Calculations on the (112̄0) facet of BaSn₃O₄ in P6̄2c (outermost layer BaO, subsurface Sn, from the bulk band edges) with HSE yield a VBM depth below vacuum of 4.26 eV.

With r2SCAN+rVV10, we obtain for the (111) facet of C₁₀H₈O₆Zn in C2/c (outermost layer H (out of HC₂), subsurface H (out of H₂C₂), HC (out of ZnHCO₃), H, H, HO, C, ZnO₃ (out of ZnHCO₃), HC₂ (out of H₂C₂), 2 C (out of HC₂) and HO₂, from the bulk band edges) a VBM depth below vacuum of 5.37 eV.